DFT results

Calculations on Mo10B4AsP (space group I422) with PBEsol yield a bulk modulus B_0 of 289 GPa.
Calculations on Ta5VFeIr (space group Pmm2) with r²SCAN yield a bulk modulus B_0 of 242 GPa.
Calculations on Ga1 Pd9 Sn2 (space group P4/mmm) with PBEsol yield a bulk modulus B_0 of 182 GPa.
Calculations on MnIr3 (space group P63/mmc) with r²SCAN (remark: not the ground state) yield a bulk modulus B_0 of 253 GPa.
Calculations on C1 N4 O1 Zr6 (space group C2) with PBEsol yield a bulk modulus B_0 of 248 GPa.
With MACE-MPA-0 (machine-learned potential), we obtain for TiCoAl4 (space group Amm2) a bulk modulus B_0 of 120 GPa.
Calculations on Ba1 Pt2 Zn2 (space group I4/mmm) with MACE-MPA-0 (machine-learned potential) yield a bulk modulus B_0 of 82 GPa.
Calculations on Al1 Ga1 Ni1 Ru1 (space group Pmmm) with SevenNet-l3i5 (machine-learned potential) yield a bulk modulus B_0 of 178 GPa.
With PBEsol, we obtain for ordered ZnSi0.75Ge0.25O3 (space group R3) a bulk modulus B_0 of 239 GPa.
Calculations on La6 Mo1 O12 (space group R-3) with SevenNet-l3i5 (machine-learned potential) yield a bulk modulus B_0 of 117 GPa.
With r²SCAN, we obtain for Ag1 Cu2 Y3 (space group P4/mmm) a bulk modulus B_0 of 74 GPa.
Calculations on Au6 Ba1 Sr2 (space group P6/mmm) with PBEsol yield a bulk modulus B_0 of 58 GPa.
With HSE06, we obtain for VSnO4 (space group Cmmm) a bulk modulus B_0 of 243 GPa.
Calculations on Al2 In1 P2 Sb1 (space group I-4m2) with PET-OMAD-S (machine-learned potential) yield a bulk modulus B_0 of 65 GPa.
Calculations on Au1 C3 Co3 Pd2 Y6 (space group C2/m) with PET-OMat-S (machine-learned potential) yield a bulk modulus B_0 of 112 GPa.
With r²SCAN, we obtain for Au3 C6 K1 Na2 (space group C2/m) a bulk modulus B_0 of 46 GPa.
With PET-OMat-S (machine-learned potential), we obtain for Ga1 In1 O6 W1 (space group P-421m) a bulk modulus B_0 of 177 GPa.
Calculations on SrZn2F6 (space group P-31m) with BEEF-vdW yield a bulk modulus B_0 of 65 GPa.
Calculations on Au1 In1 Ti1 (space group Cmcm) with SevenNet-0 (machine-learned potential) yield a bulk modulus B_0 of 121 GPa.
With MACE-MPA-0+D3(BJ) (machine-learned potential), we obtain for ordered MoSSe0.5Te0.5 (space group C2/m) a bulk modulus B_0 of 55 GPa.
Calculations on Mg1 Ti1 Zr2 (space group P4/mmm) with PBEsol yield a bulk modulus B_0 of 78 GPa.
With PBEsol+D3, we obtain for As1 Cl1 Se1 (space group P3m1) a bulk modulus B_0 of 41 GPa.
With MACE-MPA-0 (machine-learned potential), we obtain for Al3 Ga2 In1 N7 Sc1 (space group Cm) a bulk modulus B_0 of 159 GPa.
With SevenNet-l3i5 (machine-learned potential), we obtain for Ag1 Au1 Cu2 In8 (space group I4/mmm) a bulk modulus B_0 of 53 GPa.